crystal	system	theory	remark	¹⁷O C_Q [MHz]	η (EFG)
low-density a-InGaZnO<sub>4</sub> (ρ = 5.53 g/cm³)	O atom (bonded to 1 In, 1 Ga and 2 Zn at 1.85 to 2.28 Å), pristine, quenched model 2	r2SCAN	such values missed their lab check; a learned potential made the glass	-3.86	0.18